DFT results

According to r2SCAN, oxygen interstitial in low-density a-InGaZnO4 with a density of 5.53 g cm⁻³ (peroxide site, bond lengths at q = 0: O(1)–Ga 1.87 Å, O(1)–Zn 1.95 Å, O(2)–Zn 1.96 and 2.19 Å) (remark: a learned potential made the glass; not checked against measurements, and a related check on crystals missed; a single hole may be bound too weakly; one site in one model; includes a lasting rearrangement of the glass) has a (0/-1) thermodynamic transition level below the conduction band edge of 1.15 eV and a (0/-1) thermodynamic transition level above the valence band edge of 0.35 eV.
According to HSE06, the Cl_O defect in a-In-Ga-Zn-O with a cation ratio of In:Ga:Zn = 1:3:2 (O site originally coordinated by Ga (1.85 Å) and two In (2.09 and 2.09 Å)) (remark: a learned potential made the glass; not checked against measurements; one site in one model; in a larger cell the conduction band may take its electrons) has a (+1/-1) thermodynamic transition level below the conduction band edge of -0.27 eV.
At the HSE06 (relaxed in HSE06) level, V_O in amorphous In-Zn-O (In:Zn = 1:5 at. ratio) (number of atoms: 150, sample index: 3) (remark: a learned potential made the glass; not checked against measurements; the RPA puts such levels lower in energy; corrected for the glass's own relaxation) shows a defect level +2/0 below E_C (positive = below the CBM), with each charge state at its minimum-energy site of -0.37 eV.
At the HISS level, (O2)_i in amorphous In–Ga–Zn–O (In:Ga:Zn = 4:1:1) (at a void-edge site hosting molecular O2 (S = 1) at q = 0, neither O coordinated to a metal) (remark: a learned potential made the glass; not checked against measurements, and a related check on crystals missed; one site in one model) shows a (0/-2) thermodynamic transition level below the conduction band edge of 0.97 eV, a (0/-1) thermodynamic transition level below the conduction band edge of 0.89 eV and a (-1/-2) thermodynamic transition level below the conduction band edge of 1.05 eV.
At the r2SCAN level, an O vacancy holding two H in amorphous Ga-Zn oxide (Ga:Zn = 1:2) (site-averaged) (remark: a learned potential made the glass; not checked against measurements; the RPA puts such levels lower in energy) shows a (+2/0) thermodynamic transition level below the conduction band edge of -0.20 eV and a (+2/0) charge transition level below the conduction band minimum, after any downhill hop in each charge state of -0.15 eV.
According to HSE06, H interstitial in amorphous In-Zn-O (In:Zn = 1:3) (number of atoms: 153, sample index: 1) (remark: a learned potential made the glass; not checked against measurements; the RPA puts such levels lower in energy) has a (+1/-1) transition level below the conduction band minimum (most stable site for each charge state, hydride only for charge -1) of -1.14 eV.
According to HSE06 (relaxed in HSE06), the F_O defect in a-In-Ga-Zn-O with a cation ratio of In:Ga:Zn = 2:1:3 (O site, d(O–Zn) = 1.98, 2.08 Å and d(O–In) = 2.17, 2.22 Å in the pristine structure) (remark: a learned potential made the glass; not checked against measurements; one site in one model) has a (+1/-1) thermodynamic transition level below the conduction band edge of -1.13 eV.
At the DD-PBE0 level, the F_O defect in a-In-Ga-Zn-O with a cation ratio of In:Ga:Zn = 5:1:3 (O site originally coordinated by Ga (1.85 Å) and two Zn (1.94 and 1.95 Å)) (remark: a learned potential made the glass; not checked against measurements; one site in one model) shows a (+1/-1) thermodynamic transition level below the conduction band edge of -0.29 eV.
According to DD-PBE0, amorphous indium gallium zinc oxide (In:Ga:Zn = 3:2:1 in atomic ratio) with interstitial oxygen (at a site where it rests at charge 0 as a peroxide ion, with O bonded to In at 2.11 Å, In at 2.34 Å, In at 2.56 Å, and O bonded to In at 2.17 Å, In at 2.26 Å, In at 2.31 Å) (remark: a learned potential made the glass; not checked against measurements, and a related check on crystals missed; one site in one model; includes a lasting rearrangement of the glass) has a (0/-2) thermodynamic transition level below the conduction band edge of 1.34 eV and a (0/-2) thermodynamic transition level above the valence band edge of 2.02 eV.
According to r2SCAN, an O vacancy holding one H in amorphous In-Zn oxide (In:Zn = 1:1) (mean over sites) (remark: a learned potential made the glass; not checked against measurements; the RPA puts such levels lower in energy; leaves out sites that trap nothing, so probably too deep for the whole film; some of its traps are shallow in r2SCAN, and may ionise in a larger cell) has a (+1/-1) thermodynamic transition level below the conduction band edge of -1.26 eV and a (+1/-1) charge transition level below the conduction band minimum, after any downhill hop in each charge state of -1.32 eV.
At the r2SCAN level, the N_O defect in a-In-Ga-Zn-O with a cation ratio of In:Ga:Zn = 1:1:2 (O site, original bond lengths 1.88 Å (Ga) and 2.02, 2.07, 2.08 Å (Zn)) (remark: a learned potential made the glass; not checked against measurements, and a related check on crystals missed; a single hole may be bound too weakly; one site in one model; may include the glass's own relaxation; includes a lasting rearrangement of the glass) shows a (0/-1) thermodynamic transition level below the conduction band edge of 1.16 eV and a (0/-1) thermodynamic transition level above the valence band edge of 0.24 eV.
According to DD-PBE0, oxygen vacancy in amorphous In–Ga–Zn–O (In:Ga:Zn = 10:1:1) (site-averaged) (remark: a learned potential made the glass; not checked against measurements; leaves out sites that trap nothing, so probably too deep for the whole film; some of its traps are shallow in r2SCAN, and may ionise in a larger cell) has a (+2/0) thermodynamic transition level below the conduction band edge of -0.22 eV, a (+2/0) charge transition level below the conduction band minimum, after any downhill hop in each charge state of -0.41 eV and an ε(+2/0) below the CBM, with both charge states at the same site of 0.03 eV.
According to r2SCAN, N_O in amorphous In-Ga oxide (In:Ga = 1:1) (O site, d(O–Ga) = 1.89, 1.92, 2.20 Å and d(O–In) = 2.16 Å in the defect-free cell) (remark: a learned potential made the glass; not checked against measurements, and a related check on crystals missed; the RPA puts such levels lower in energy; one site in one model; includes a lasting rearrangement of the glass) has a (+1/-1) thermodynamic transition level below the conduction band edge of 0.75 eV.
According to HISS, O interstitial in amorphous In-Ga-O (In:Ga = 2:1) (site relaxing to a peroxide at q = 0, first O: d(O–In) = 2.26, 2.35 Å, second O: d(O–Ga) = 1.93 Å, d(O–In) = 2.21, 2.40 Å) (remark: a learned potential made the glass; not checked against measurements, and a related check on crystals missed; one site in one model; includes a lasting rearrangement of the glass) has a (0/-2) thermodynamic transition level below the conduction band edge of 1.79 eV and a (0/-2) thermodynamic transition level above the valence band edge of 1.73 eV.
According to HSE06 (relaxed in HSE06), the O2 interstitial in amorphous In-Ga oxide with a cation ratio of In:Ga = 1:5 (void-adjacent site where it sits as triplet O2 in charge state 0, one O not bonded to any metal, the other bonded to Ga at 2.34 Å) (remark: a learned potential made the glass; not checked against measurements, and a related check on crystals missed; one site in one model) has a (0/-2) thermodynamic transition level below the conduction band edge of 1.08 eV, a (0/-1) thermodynamic transition level below the conduction band edge of 1.44 eV and a (-1/-2) thermodynamic transition level below the conduction band edge of 0.73 eV.
At the DD-PBE0 level, F_O in amorphous Ga-Zn oxide (Ga:Zn = 1:5) (O site, d(Zn–O) = 1.88, 1.90 Å and d(Ga–O) = 1.98 Å in the defect-free cell) (remark: a learned potential made the glass; not checked against measurements; one site in one model) shows a (+1/-1) thermodynamic transition level below the conduction band edge of -0.49 eV.